DFT results

Y8P3NSe3 in R-3m by r2SCAN meta-GGA → small-sphere absorption in water over the 400–700 nm range 17 μm²/μm³, small-sphere absorption in water over the 700–1350 nm range 15 μm²/μm³
tetragonal Fe-Pd-Zn compound FePd5Zn4 in #123 by r2SCAN meta-GGA → small-sphere absorption in water over the 400–700 nm range 21 μm²/μm³, small-sphere absorption in water over the 700–1350 nm range 4.6 μm²/μm³
hexagonal tantalum phosphide Ta12P7 in #174 by r2SCAN meta-GGA → small-sphere absorption in water over the 400–700 nm range 11 μm²/μm³, small-sphere absorption in water over the 700–1350 nm range 3.2 μm²/μm³
tetragonal Ba-Hg compound BaHg4 in #139 by r2SCAN meta-GGA → small-sphere absorption in water over the 400–700 nm range 18 μm²/μm³, small-sphere absorption in water over the 700–1350 nm range 4.7 μm²/μm³
LiHfAl6 in P4/mmm by r2SCAN meta-GGA → small-sphere absorption in water over the 400–700 nm range 8.0 μm²/μm³, small-sphere absorption in water over the 700–1350 nm range 4.2 μm²/μm³
TiCo4Rh in F-43m by r2SCAN meta-GGA → small-sphere absorption in water over the 400–700 nm range 12 μm²/μm³, small-sphere absorption in water over the 700–1350 nm range 3.3 μm²/μm³
orthorhombic Zr-Zn compound Zr2Zn in #63 by r2SCAN meta-GGA → small-sphere absorption in water over the 400–700 nm range 15 μm²/μm³, small-sphere absorption in water over the 700–1350 nm range 4.7 μm²/μm³
Sc4ON3 in Pm-3m by r2SCAN meta-GGA → small-sphere absorption in water over the 400–700 nm range 5.3 μm²/μm³, small-sphere absorption in water over the 700–1350 nm range 35 μm²/μm³